## antiperovskite Cr$_3$GaN (Pm$\bar{3}$m), O$_\text{N}$ defect, 1 out of 8
r²SCAN results
unit cell dimension a: 3.794 angstrom
average distance from the impurity site to the 6 nearest atoms: 1.913 angstrom
relative change in volume per atom: 0.052 %

## Ba2CuGe2O7 (P-421m), P substituting for O (next to 2 Ge), 1 in 28
r²SCAN results
substitution energy E$_{sub}$: 5.70 eV

## ScAg$_3$As$_2$O$_7$N (Cm), two solute atoms far from each other
MACE-MPA-0 (machine-learned potential) results
defect pairing energy (negative when pairing is favourable): -0.566 eV

## MnAu7In2Sb2 (I4/mmm), neutral In vacancy, 24-atom cell
GGA-PBEsol results
remark: not the ground state
average DOS within approximately ±0.4 eV of the Fermi level: 0.443 states/eV per atom
spin polarization near the Fermi level: -8.88 %
net spin magnetisation per cell: 8.906 Bohr magnetons
maximum local spin moment: 4.148 Bohr magnetons

## CrGa$_2$S$_4$ (P$\bar{3}$m1), two-dimensional (2D) nanosheet, 1 layer thick
r2SCAN+rVV10 results
remark: doubtful
work function Φ: 3.68 eV

## ScIn$_2$AlN$_4$ (R3m), (11$\bar{2}$0) slab, t$_{film}$ = 4.7 Å
r²SCAN results
work function Φ: 4.45 eV

## Pt2Ni8Ga (C2/m), (110) surface, 6.9 Å film
HISS results
theoretical band gap E$_g$: 0.00 eV

## NiFe$_2$Se$_4$ (C2/m)
GGA-PBEsol results
mean atomic volume: 15.5 Å³ per atom

## Li$_2$HgHF$_6$ (C2/m), neutral Li$_\text{i}$ defect, 30 atoms per supercell, pure elements as reference
HSE results
remark: doubtful: it includes the strain energy of another functional's geometry
formation energy: -5.25 eV

## V4Pt (R-3m), (10-11) surface, 10.5 Å film
WC results
average DOS within approximately ±0.2 eV of the Fermi level: 1.096 states/eV per atom

## Y$_5$PtTe$_4$ (I4/mmm)
HSE results
theoretical band gap E$_g$: 0.00 eV

## Ti$_{12}$InSn$_3$ (Pmmm), neutral V$_\text{Ti}$ defect (site 3 of 5), 32 atoms per supercell, pure elements as reference
r2SCAN+SOC results
formation energy: 1.82 eV

## Sn$_4$GeSi$_9$ (Cm), neutral O$_\text{i}$ defect, supercell size: 42 atoms
HSE results
remark: doubtful: a reported test of magnetic order or of stability may not show what is said of it
average DOS within approximately ±0.4 eV of the Fermi level: 0.088 states/eV per atom

## RhClI$_2$, Te$_\text{I}$ defect in a sheet, 1 out of 16
PET-OMat-S (machine-learned potential) results
substitution energy E$_{sub}$: 0.62 eV

## LaYO4 (Cm), (010) surface, 7.9 Å film
r2SCAN+D3(BJ) results
ionization potential (IP): 4.14 eV

## RaIn$_2$P$_2$ (P6$_3$/mmc), neutral In$_\text{i}$ defect, supercell size: 30 atoms
r²SCAN results
remark: doubtful
net spin magnetisation per cell: 0.328 Bohr magnetons
maximum local spin moment: 0.006 Bohr magnetons